According to DFT-PBEsol, the (100) surface of CaTaNO2 [I4/mcm] (8.1 Å film) has a surface energy of 1.31 J/m2.
According to HISS, the (11-20) surface of Cd3STe2 [P3m1] (11.1 Å film) has a calculated smallest direct gap of 2.321 eV.
At the DFT-HSE06 level, a (1 0 0) slab of NaAlSe₂ [I4/mcm] (t_film = 7.5 Å) shows an electron affinity of 3.29 eV.
At the DFT-r2SCAN level, neutral interstitial Pd in SrPd₄Si₂ [P4₂/mnm] (28-atom supercell) shows a density of states within about 0.4 eV of the Fermi level of 0.367 states/eV per atom.
At the PBEsol+D3(BJ) level, In₅GaTeSe₅ [Cm] shows a calculated smallest direct gap of 0.343 eV.
According to DFT-HSE06, Sn₂Si₇C₃ [Cm] has a density of states within about 0.4 eV of the Fermi level of 0.119 states/eV per atom.
According to DFT-r2SCAN, a substitutional Mn impurity at the Cu site in LaNi₄Cu [P6̄m2] (1-in-6 replacement) has a lattice constant a of 5.012 Å, a lattice constant c of 3.943 Å, a mean distance from the doped site to its 6 nearest neighbours of 2.466 Å and a change in volume per atom of 0.602 %.
At the rev-vdW-DF2 level, Ba₂Pt₆BSb [R3̄m] shows a density of states within about 0.4 eV of the Fermi level of 0.434 states/eV per atom.
At the DFT-HSE06 level, InGa₃V₄O₁₆ [C2] shows a formation energy of -2.12 eV/atom.
At the r2SCAN+D3(BJ) level, a neutral C vacancy defect in ZrNb₃CN₃ [P3m1] (32-atom simulation cell, with respect to the elemental phases) shows a formation energy of 1.66 eV.
At the r2SCAN+D3(BJ) level, a sheet of Au2SbF8 [C2/m] (2 layers) shows a density of states within about 0.2 eV of the Fermi level of 0.053 states/eV per atom.
According to DFT-PBEsol, neutral In on the Cu site (site 1 of 4) in Cu₈In₃Sn [P3m1] (36-atom simulation cell, with respect to the elemental phases) has a formation energy of 0.86 eV.
According to DFT-HSE06, a (0 0 1) slab of TiTa₅W₆ [Immm] (t_film = 13.6 Å) has a density of states within about 0.2 eV of the Fermi level of 0.774 states/eV per atom.
At the DFT-HSE06 level, a (112̄0) slab of KLiTlSb [R3m] (t_film = 7.1 Å) shows a mean distance to the nearest neighbour of 2.988 Å, a distance between the film's outermost nuclei of 4.989 Å and a shortest distance between two atoms of 2.688 Å.
At the SOGGA level, neutral interstitial Ca in Ca₂CoPt₃Si₄ [P4̄m2] (30-atom simulation cell, with respect to the elemental phases) (remark: doubtful: it includes the strain energy of another functional's geometry) shows a formation energy of 2.46 eV.
According to DFT-r2SCAN, Ba₂IrO₄ [I4/mmm] has a density of states within about 0.4 eV of the Fermi level of 0.460 states/eV per atom.
At the DFT-PBEsol level, a substitutional Ga impurity at the Ge site (4-fold site) in MnCo₄Ge₆ [I4̄2m] (1-in-18 replacement) shows a density of states within about 0.4 eV of the Fermi level of 0.406 states/eV per atom, a spin polarisation near the Fermi level of -15.40 %, a net spin moment of the cell of 14.11 μB and a largest spin moment on one atom of 4.037 μB.
At the DFT-r2SCAN level, a (0 0 1) slab of HfTaGe [P4/nmm] (t_film = 22.2 Å) shows a density of states within about 0.2 eV of the Fermi level of 0.699 states/eV per atom.
According to WC, a (0 0 1) slab of Ca₄PtAu [C2/c] (t_film = 8.2 Å) has a density of states within about 0.2 eV of the Fermi level of 0.538 states/eV per atom.
At the DFT-r2SCAN level, Cd2Si2Sb3As [C2] shows a transverse speed of sound in a polycrystal of 2.299 km/s and an elastic Debye temperature of 249.3 K.
According to DFT-PBEsol, TaRhCuGa [F-43m] has a lowest optical phonon at the zone centre (negative if imaginary) of 121.9 cm⁻¹.
According to WC, L12 TiPt3 [Pm-3m] has a density of states within about 0.4 eV of the Fermi level of 0.752 states/eV per atom.
According to r2SCAN+rVV10, CaSc₂SiN₄ [Cmcm] has a calculated widest gap near the Fermi level of 1.465 eV and a calculated gap between filled and empty levels of 1.465 eV.
According to MACE-MPA-0 (machine-learned potential), neutral Co on the Ta site (16-fold site) in TaCo [P6₃/mmc] (36-atom supercell, Co-rich conditions) has a formation energy of 0.52 eV.